Simulation summary

RPBE on rescaled rev-vdW-DF2 geometries gives subsurface interstitial O under the Si-terminated CoSi2(111) surface (the most weakly bound atom of an adsorbed layer of 10.1 O atoms/nm² (5 per cell), with the others left on the surface, most stable site 2.58 to 5.16 Å deep) (remark: the same calculation in rev-vdW-DF2 missed its lab check on pure metals; the thin clean slab is slightly more stable with its upper planes slid; the layer reconstructs the surface, and other reconstructions may be lower; metastable, as a structure with a displaced host atom lies lower; reference state: metastable, as a structure with a displaced host atom lies lower) an E − E(O on surface) of 1.47 eV.
BEEF-vdW on rescaled rev-vdW-DF2 geometries gives O at a subsurface interstitial site of the Al/Ir-terminated IrAl(110) surface (the most weakly bound atom of an adsorbed layer of 5.9 O atoms/nm² (3 per cell), with the others left on the surface, most stable site up to 2.15 Å deep) (remark: the same calculation in rev-vdW-DF2 missed its lab check on pure metals; metastable, as a structure with another adatom moved lies lower) an E − E(O on surface) of 2.64 eV.
r2SCAN+rVV10 on rescaled rev-vdW-DF2 geometries gives subsurface interstitial O under the Ni-terminated δ-Ni2Si(100) surface (axes b < a < c, the most weakly bound atom of an adsorbed layer of 5.7 O atoms/nm² (3 per cell), with the others left on the surface, most stable site 2.15 to 4.3 Å deep) (remark: the same calculation in rev-vdW-DF2 missed its lab check on pure metals; reference state: metastable, as a structure with a displaced host atom lies lower) an E − E(O on surface) of 2.42 eV.
BEEF-vdW on rescaled rev-vdW-DF2 geometries predicts that interstitial oxygen just below the silicon-terminated (111) surface of NiSi<sub>2</sub> (the most weakly bound atom of an adsorbed layer of 5.9 O atoms/nm² (3 per cell), with the others left on the surface, most stable site up to 2.58 Å deep) (remark: the same calculation in rev-vdW-DF2 missed its lab check on pure metals; the layer reconstructs the surface, and other reconstructions may be lower; a whole plane shifted sideways, so it may depend on the slab's size; reference state: metastable, as a structure with a displaced host atom lies lower) has an E − E(O on surface) of 0.96 eV.
rev-vdW-DF2 predicts that subsurface interstitial O under the Si-terminated TaSi2(10-12) surface (the most weakly bound atom of an adsorbed layer of 4.9 O atoms/nm² (5 per cell), with the others left on the surface, most stable site up to 2.15 Å deep) (remark: this method missed its lab check on pure metals) has an E − E(O on surface) of 1.08 eV.
rev-vdW-DF2 gives O at a subsurface interstitial site of the Al/Rh-terminated RhAl(110) surface (the most weakly bound atom of an adsorbed layer of 5.3 O atoms/nm² (4 per cell), with the others left on the surface, most stable site up to 2.15 Å deep) (remark: this method missed its lab check on pure metals) an E − E(O on surface) of 2.13 eV.
r2SCAN+rVV10 on rescaled rev-vdW-DF2 geometries predicts that subsurface interstitial O under the Ru/Si-terminated CsCl-type RuSi(110) surface (the most weakly bound atom of an adsorbed layer of 5.5 O atoms/nm² (4 per cell), with the others left on the surface, most stable site 2.15 to 4.3 Å deep) (remark: the same calculation in rev-vdW-DF2 missed its lab check on pure metals; the layer reconstructs the surface, and other reconstructions may be lower) has an E − E(O on surface) of 3.85 eV.
r2SCAN+rVV10 on rescaled rev-vdW-DF2 geometries predicts that O at a subsurface interstitial site of the Al/Sc-terminated Al<sub>3</sub>Sc(111) surface (the most weakly bound atom of an adsorbed layer of 4.6 O atoms/nm² (4 per cell), with the others left on the surface, most stable site up to 2.15 Å deep) (remark: the same calculation in rev-vdW-DF2 missed its lab check on pure metals) has an E − E(O on surface) of 0.72 eV.
r2SCAN+rVV10 on rescaled rev-vdW-DF2 geometries predicts that subsurface interstitial O under the Cu(111) surface (the most weakly bound atom of an adsorbed layer of 5.9 O atoms/nm² (3 per cell), with the others left on the surface, most stable site up to 2.15 Å deep) (remark: the same calculation in rev-vdW-DF2 missed its lab check on pure metals; a host atom moved far off its site) has an E − E(O on surface) of 0.90 eV.
rev-vdW-DF2 predicts that subsurface interstitial O under the Co/Si-terminated CoSi(100) surface (1.3 O atoms/nm², most stable site up to 2.15 Å deep) (remark: this method missed its lab check on pure metals) has an E − E(O on surface) of 2.68 eV.
rev-vdW-DF2 gives O at a subsurface interstitial site of the Al/Ni-terminated NiAl(110) surface (the most weakly bound atom of an adsorbed layer of 5.7 O atoms/nm² (4 per cell), with the others left on the surface, most stable site up to 2.15 Å deep) (remark: this method missed its lab check on pure metals; reference state: metastable, as a structure with another adatom moved lies lower) an E − E(O on surface) of 1.31 eV.
rev-vdW-DF2 predicts that interstitial oxygen just below the silicon-terminated (110) surface of Mo<sub>3</sub>Si (the most weakly bound atom of an adsorbed layer of 4.4 O atoms/nm² (3 per cell), with the others left on the surface, most stable site up to 2.15 Å deep) (remark: this method missed its lab check on pure metals; a host atom moved far off its site) has an E − E(O on surface) of 1.63 eV.
rev-vdW-DF2 predicts that interstitial O in the Ru(0001) subsurface (the most weakly bound atom of an adsorbed layer of 5.2 O atoms/nm² (3 per cell), with the others left on the surface, most stable site up to 2.15 Å deep) (remark: this method missed its lab check on pure metals) has an E − E(O on surface) of 3.11 eV.
r2SCAN+rVV10 on rescaled rev-vdW-DF2 geometries gives interstitial O in the subsurface of Al-terminated θ-CuAl<sub>2</sub>(001) (the most weakly bound atom of an adsorbed layer of 5.5 O atoms/nm² (4 per cell), with the others left on the surface, most stable site up to 2.15 Å deep) (remark: the same calculation in rev-vdW-DF2 missed its lab check on pure metals) an E − E(O on surface) of 1.01 eV.
RPBE on rescaled rev-vdW-DF2 geometries predicts that subsurface O (interstitial) at stepped Ir(211) (the most weakly bound atom of an adsorbed layer of 9.6 O atoms/nm² (7 per cell), with the others left on the surface, most stable site 2.15 to 4.3 Å deep) (remark: the same calculation in rev-vdW-DF2 missed its lab check on pure metals) has an E − E(O on surface) of 2.96 eV.
rev-vdW-DF2 predicts that interstitial O in the Rh(111) subsurface (the most weakly bound atom of an adsorbed layer of 10.6 O atoms/nm² (6 per cell), with the others left on the surface, most stable site up to 2.15 Å deep) (remark: this method missed its lab check on pure metals) has an E − E(O on surface) of 1.69 eV.
r2SCAN+rVV10 on rescaled rev-vdW-DF2 geometries predicts that O at a subsurface interstitial site of the Ni/Si-terminated NiSi(111) surface (axes b < a < c, the most weakly bound atom of an adsorbed layer of 5.2 O atoms/nm² (4 per cell), with the others left on the surface, most stable site 2.15 to 4.3 Å deep) (remark: the same calculation in rev-vdW-DF2 missed its lab check on pure metals; the layer reconstructs the surface, and other reconstructions may be lower) has an E − E(O on surface) of 2.75 eV.